crystal, system, theory, remark, "C 1s binding energy (referenced to the vacuum level of the adsorbate-free surface, calibrated to one measured line) [eV]"
dried a-SiO2 slab with a free OH coverage of 1.4 nm⁻² and strained Si exposed at the surface, "C atom (bonded to 3 H and Si; C-Si 1.86 Å; one of 2 alike) of intact adsorbed SiMe3(NMe2), coverage 0.69 per nm²", PBEsol ΔSCF on r²SCAN+rVV10 geometries, "its lab check passed, but had no case like this; one small patch, and a learned potential made the glass; the surface is metastable, as it has a lower form", 290.45